1. GaInPt4Y2 (P-3m1, no. 164): v2-sregTM computed band gap E_g 0.00 eV
2. LiN3Zr2 (P-3m1, no. 164): DFT-LDA computed band gap E_g 1.72 eV
3. Al3PAs2 (P63mc), (10-10) surface, 6.9 Å film: HSEsol computed band gap E_g 2.26 eV
4. (100) I4In2Sr surface (C2/m, no. 12), 12.2 Å thick film: PBEsol+D3(BJ) computed band gap E_g 2.49 eV
5. BiO5RbSr2 (Immm, no. 71): r²SCAN+D3(BJ) computed band gap E_g 1.87 eV
6. BiLa2O8Sb (I-4, no. 82): HSE06 hybrid DFT computed band gap E_g 3.38 eV
7. Ni8Zn3Hg3Ge2 (Amm2): HSE06 hybrid DFT computed band gap E_g 0.00 eV
8. (110) Al2CuNiRu surface (I4mm, no. 107), 8.4 Å thick film: HISS computed band gap E_g 0.00 eV
9. Ag2BaCaF2STe (Imm2, no. 44): mBEEF computed band gap E_g 1.82 eV
10. (100) Al2As3In surface (Pmn2_1, no. 31), 6.2 Å thick film: GGA-PBEsol computed band gap E_g 0.38 eV
11. Hf5Zr2N2 (C2/m): HSE06 hybrid DFT computed band gap E_g 0.00 eV
12. (11-20) Mg2NiO3 surface (P-3m1, no. 164), 8.9 Å thick film: PBEsol+U computed band gap E_g 1.69 eV
13. SrMgZn2F8 (Cmmm), (010) surface, 10.6 Å film: HISS computed band gap E_g 7.66 eV
14. LaPtPdIn (P63mc), (10-10) surface, 4.0 Å film: optB86b-vdW computed band gap E_g 0.00 eV
15. (010) CuO3Y surface (Pbcm, no. 57), 6.1 Å thick film: r²SCAN+rVV10 computed band gap E_g 0.78 eV
16. Fe3NiPd4 (I4/mmm, no. 139): GGA-PBEsol computed band gap E_g 0.00 eV